Q: What does MS-B86bl give for Pb4SSe3 in R-3m (remark: doubtful: it includes the strain energy of another functional's geometry)?
A: The heat of formation is -0.5 eV per atom.

Q: What does HSE06 give for Mg2SbAs3 in C2, no. 5?
A: The theoretical density is 4.257 g/cm^3, the average distance from each atom to its closest neighbor is 2.555 Å, the a-axis lattice constant is 9.541 Å, the b lattice parameter is 7.849 Å, the unit-cell parameter c is 4.703 Å and the lattice parameter β (conventional cell) is 118.9 °.

Q: What does OFR2 give for Ti2W5 in R-3m, no. 166?
A: The density of states within about 0.2 eV of the Fermi energy is 0.895 states/eV per atom.

Task: estimate the PET-OMat-S (machine-learned potential) result for BeZnTe2 in P-4m2 (-1.6% uniaxial strain along [110]).
Answer: volume per atom 26 Å³ per atom

Q: What does PET-MAD-S 1.6 (machine-learned potential) give for Hf2ZrGa3Al6 in Fmmm, no. 69 (+0.8% biaxial strain in the (001) plane) (remark: without LO-TO splitting)?
A: The highest Γ-point phonon frequency is 309 cm-1.

Q: What does HSE06 give for PbCd2ZnSe4 in Pm, no. 6 (+1.2% biaxial strain in the (001) plane)?
A: The volume per atom is 29 Å³ per atom.

Task: estimate the PBEsol result for Ta2WN3 in R32, no. 155.
Answer: volume per atom 10 Å³ per atom

Q: What does r²SCAN give for SnGe5Si2 in Cmm2, no. 35 (+1.5% biaxial strain in the (001) plane)?
A: The a-axis lattice constant is 8.212 Å, the b lattice parameter is 8.232 Å, the unit-cell parameter c is 5.665 Å, the theoretical density is 4.666 g/cm^3, the average distance from each atom to its closest neighbor is 2.473 Å and the minimum first-shell distance around Ge is 2.448 Å.